First-principles data

| Formula | Symmetry | Case | Functional | Remark | Result |
|---|---|---|---|---|---|
| orthorhombic antipolar HfO$_2$ (space group No. 61, Pbca) containing tellurium on 3.12% of its cation sites | - | cell and ions relaxed to zero stress, single Hf$_{31}$TeO$_{64}$ SQS cell | r2SCAN+rVV10 | - | ECN of Te 5.0; mean bond length of tellurium atoms 2.102 angstrom; ECN of Hf 6.9; mean bond length of hafnium atoms 2.135 angstrom; ECN of O 3.4; mean bond length of oxygen atoms 2.133 angstrom |
| Al(CH3)3 adsorbed on Al-terminated θ-CuAl2(001) precovered with 1.6 hfac per nm² | - | 1.83 nm² cell, hfac: hexafluoroacetylacetonate | rev-vdW-DF2 | this method missed its lab check on clean surfaces; the surface itself rearranges | energy of adsorption (negative = exothermic) -0.92 eV |
| reaction [Al(H$_2$O)$_6$]³⁺ + NCS⁻ ⇌ [Al(NCS)(H$_2$O)$_5$]²⁺ + H$_2$O in aqueous solution | - | ligand, in any protonation state: thiocyanate | r2SCAN-D4/SMD//B3LYP-D4 with 12 explicit outer waters | the same calculation in ωB97M-V/SMD missed its lab check; the method's mean absolute error on like measurements is 1.9 log units | log₁₀ K$_{bind}$ (25 °C) 0.9 |
| RhSi | P213 | interstitial Rh | RPBE | the same calculation in r2SCAN missed its lab check on diffusion in compounds | diffusion barrier 1.07 eV; E$_a$ of diffusion including the defect formation energy, stoichiometric compound at 300 °C 4.81 eV |
| amorphous In-Ga-Zn oxide (In:Ga:Zn = 1:3:6) | - | Ga atom (bonded to 4 O; 3.88 Å from the defect) at an O vacancy (charge +2; the missing O was bonded to 1 In and 3 Zn; nearest metals Zn at 2.2 Å, In at 2.4 Å, Zn at 2.8 Å, Ga at 3.0 Å and Zn at 3.0 Å) | r²SCAN | not checked against measurements; a learned potential made the glass; without the cell's charged background, about 0.2 eV higher per unit of positive charge; with the core hole its sign may differ | Ga 1s binding energy shift in the initial-state approximation, relative to the Ga mean in the pristine film 0.27 eV; Ga 1s binding energy shift without final-state effects, relative to the same atom in the absence of the defect 0.39 eV |
| α-MoSi$_2$ | I4/mmm | - | r2SCAN with spin–orbit coupling | not checked against measurements | (ρ₀λ)_a, constant mean free path 65.0 ×10⁻¹⁶ Ω m²; resistivity–mean free path product for transport along c, constant-λ approximation 50.1 ×10⁻¹⁶ Ω m²; directionally averaged resistivity–mean free path product, constant-λ approximation 59.1 ×10⁻¹⁶ Ω m² |
| In/V co-substituted anatase TiO$_2$ with 1 In and 1 V on the Ti sublattice per 8 f.u. | - | lowest arrangement found, stress-free, space group Cmm2 | r2SCAN+rVV10 | not checked against measurements | relative contribution of O orbitals to the VB edge 0.94; relative contribution of Ti orbitals to the VB edge 0.05; V weight at the conduction band minimum (CBM) 0.80; O weight at the conduction band minimum (CBM) 0.11; Ti weight at the conduction band minimum (CBM) 0.06 |
| Ru on 1L 1T-PtSe$_2$ (one adsorbed atom) | - | no reaction with the surface | r2SCAN+rVV10 | this method missed its lab check | energy released on adsorbing a free atom from vacuum (positive if exothermic) 3.03 eV |